Computed values

formula, space group, system, method, remark, result
NiFe, Pm-3m, -, GGA-PBE, doubtful: it includes the strain energy of another functional's geometry, formation energy 0.10 eV per atom
ScGa2AlO6, R3, -1.2% uniaxial strain along [0001], GGA-PBEsol, -, lattice constant a 5.055 Å; lattice constant c 13.25 Å; density 5.221 g/cm³; mean distance to the nearest neighbour 1.922 Å; shortest distance from Sc to its first shell of neighbours 2.024 Å; longest distance from Sc to its first shell of neighbours 2.188 Å
HfNiGe, Pnma, -, GGA-PBE, -, largest spin moment on one atom 0.000 μB
VNbC2, P-6m2, at 5 GPa, GGA-PBE, -, lattice constant a 2.943 Å; lattice constant c 5.504 Å; density 6.753 g/cm³; mean distance to the nearest neighbour 2.160 Å; shortest distance from V to its first shell of neighbours 2.133 Å; longest distance from V to its first shell of neighbours 2.133 Å